First-principles data

r2SCAN run on Sc2PtZn (P4/mmm) finished: N(E_F) = 0.59 per eV per atom
r2SCAN run on DyCu4Ag (F-43m) finished: N(E_F) = 0.55 per eV per atom
r2SCAN run on Hf6MnGa2 (P-62m) finished: N(E_F) = 0.77 per eV per atom
r2SCAN run on Rh3Ca2P3 (Pmmn, orthorhombic) finished: N(E_F) = 0.30 per eV per atom
r2SCAN run on Cu7Rh (Fm-3m, cubic) finished: N(E_F) = 0.46 per eV per atom
r2SCAN+rVV10 run on ScCuRbSe3 (P21/m, monoclinic) finished: N(E_F) = 0.44 per eV per atom
r2SCAN run on Zr2Se2S (C2/c, monoclinic) finished: N(E_F) = 0.50 per eV per atom
r2SCAN+rVV10 run on Bi5S8 (F-43m, cubic) finished: N(E_F) = 0.24 per eV per atom